DFT results

formula, space group, case, theory, result
W₂ZnO₂S₅ (1 0 0), "C2, #5", against: water, "band alignment (HSE06, as a correction to r2SCAN+rVV10)", margin for making hydrogen at pH 7 by HSE06 -1.29 eV; margin for making oxygen at pH 7 by HSE06 2.26 eV; limiting margin for splitting neutral water by HSE06 -1.29 eV
GeO, Pnma, "(100) surface, against: water", "band alignment (HSE06, as a correction to r2SCAN+rVV10)", margin for making hydrogen at pH 7 by HSE06 0.78 eV; margin for making oxygen at pH 7 by HSE06 -0.08 eV; limiting margin for splitting neutral water by HSE06 -0.08 eV
CuAu-ordered copper aluminum sulfide (1 0 0), -, against: water, "band alignment (HSE06, as a correction to r2SCAN+rVV10)", margin for making hydrogen at pH 7 by HSE06 0.87 eV; margin for making oxygen at pH 7 by HSE06 0.83 eV; limiting margin for splitting neutral water by HSE06 0.83 eV
cubic aluminium phosphide (1 1 0), -, against: water, "band alignment (HSE06, as a correction to r2SCAN+rVV10)", margin for making hydrogen at pH 7 by HSE06 0.06 eV; margin for making oxygen at pH 7 by HSE06 0.93 eV; limiting margin for splitting neutral water by HSE06 at the most stable face 0.06 eV